1. hydroxyl-covered monoclinic HfO₂(-111) with OH densities of 2.3 nm⁻² (terminal) and 2.3 nm⁻² (bridging), C atom (bonded to 3 H and N; one of 2 alike) of intact adsorbed 1,3-dimethylimidazol-2-ylidene, adsorption density 0.76 nm⁻²: PBEsol ΔSCF on r2SCAN+rVV10 geometries (remark: its lab check passed, but had no case like this) C 1s XPS peak position on a binding-energy scale zeroed at the adsorbate-free surface's vacuum level and calibrated with one measured line 291.38 eV
2. clean (0001) surface of β-Si₃N₄, C atom (in C3H9Si; bonded to 3 H and Si, and to Si of the surface) of the adsorbed product of the step SiMe3(NMe2) → SiMe3* + NMe2*, adsorption density 0.67 nm⁻²: PBEsol ΔSCF on r2SCAN+rVV10 geometries (remark: its lab check passed, but had no case like this; the surface is metastable, as it has a lower form; the product may have lower forms) C 1s XPS peak position on a binding-energy scale zeroed at the adsorbate-free surface's vacuum level and calibrated with one measured line 290.43 eV
3. hydroxylated anatase TiO2(001), with 4.7 terminal OH per nm², C atom (in C4H13N2OTi; bonded to 3 H and N; one of 4 alike) of the adsorbed product of the step O-Ti(NMe2)3* + H2O → O-Ti(NMe2)2(OH)* + HNMe2 (earlier: Ti(NMe2)4 binds at O-H and loses NMe2 as HNMe2), coverage 0.78 per nm²: PBEsol ΔSCF on r2SCAN+rVV10 geometries (remark: its lab check passed, but had no case like this; the real surface's full reconstruction is left out; the product may have lower forms) C 1s XPS peak position on a binding-energy scale zeroed at the adsorbate-free surface's vacuum level and calibrated with one measured line 290.79 eV
4. clean TiN(100) surface, C atom (bonded to 3 H and Si; one of 3 alike) of intact adsorbed SiMe3(OEt), adsorption density 0.86 nm⁻²: RPBE ΔSCF on r2SCAN+rVV10 geometries (remark: its lab check passed, but had no case like this; the hole is probably overscreened in this small cell) C 1s binding energy (referenced to the Fermi level, calibrated to one measured line) 285.62 eV
5. Si(100)-(2×1), with one Cl on each dimer atom, C atom (in C11H13Hf; bonded to 3 H and Hf) of reacted HfCp2Me2 (split into C11H13ClHf (with Cl from the slab, with no bond to the surface) and CH3 (on Si)), coverage 0.85 per nm²: HSE06 ΔSCF on r2SCAN+rVV10 geometries (remark: its lab check passed, but had no case like this; other products may be lower) C 1s XPS peak position on a binding-energy scale zeroed at the adsorbate-free surface's vacuum level and calibrated with one measured line 288.13 eV
6. amorphous SiO₂ surface with OH at an areal density of 4.1 nm⁻², C atom (in a molecule with no bond to the surface; bonded to 3 H and C; one of 3 alike) of intact adsorbed dicobalt hexacarbonyl tert-butylacetylene, adsorption density 0.69 nm⁻²: HSE06 ΔSCF on r2SCAN+rVV10 geometries (remark: its lab check passed, but had no case like this; one small patch, and a learned potential made the glass; the surface is metastable, as it has a lower form) C 1s XPS peak position on a binding-energy scale zeroed at the adsorbate-free surface's vacuum level and calibrated with one measured line 289.28 eV
7. bare (0001)-oriented ruthenium surface, C atom (bonded to 3 H and C) of intact adsorbed MeCHO, adsorption density 0.99 nm⁻²: r2SCAN ΔSCF on r2SCAN+rVV10 geometries (remark: at best metastable, as a reacted form is lower) C 1s binding energy (referenced to the Fermi level, calibrated to one measured line) 284.53 eV
8. clean (0001)-oriented α-Al₂O₃ surface, C atom (bonded to 2 H, C and S) of intact adsorbed EtSH, adsorption density 0.73 nm⁻²: HSE06 ΔSCF on r2SCAN+rVV10 geometries (remark: its lab check passed, but had no case like this) C 1s XPS peak position on a binding-energy scale zeroed at the adsorbate-free surface's vacuum level and calibrated with one measured line 291.34 eV
9. bare NiSi(010), in the setting Pnma, whose b is the shortest axis, C atom (bonded to 3 H and Ga; one of 2 alike) of intact adsorbed GaMe3, coverage 0.89 per nm²: RPBE ΔSCF on r2SCAN+rVV10 geometries (remark: its lab check passed, but had no case like this; the thin slab distorts; the surface is metastable, as it has a lower form; at best metastable, as a reacted form is lower) C 1s binding energy (referenced to the Fermi level, calibrated to one measured line) 283.22 eV
10. gaseous butanol (BuOH), C atom (bonded to 3 H and C), isolated gas-phase molecule: RPBE ΔSCF on r2SCAN+rVV10 geometries C 1s core-electron binding energy (CEBE) relative to vacuum after calibration to a single measured line 290.39 eV, shift in C 1s core ionisation energy relative to carbon attached to 4 H in CH₄ gas -0.45 eV
11. (2×2) phase of fcc-site O on Ir(111) at 1/4 ML coverage, C atom (in C5MoO5; bonded to O and Mo; C-O 1.13 Å, C-Mo 2.08 Å) of reacted Mo(CO)6 (split into C5MoO5 (on Ir and O) and CO (on Ir)), adsorption density 0.98 nm⁻²: RPBE ΔSCF on r2SCAN+rVV10 geometries (remark: its lab check passed, but had no case like this; other products may be lower) C 1s binding energy (referenced to the Fermi level, calibrated to one measured line) 285.71 eV
12. AlN(10-10) surface with every topmost Al capped by one NH₂ and every topmost N by one H, C atom (in C3H9AlNO; bonded to H, O and 2 C) of the adsorbed product of the step N-AlMe(OiPr)* + NH3 → N-Al(NH2)(OiPr)* + CH4 (earlier: AlMe2(OiPr) monomer binds at N-H and loses Me as CH4), adsorption density 1.08 nm⁻²: r2SCAN ΔSCF on r2SCAN+rVV10 geometries (remark: its lab check passed, but had no case like this; the product may have lower forms) C 1s XPS peak position on a binding-energy scale zeroed at the adsorbate-free surface's vacuum level and calibrated with one measured line 290.95 eV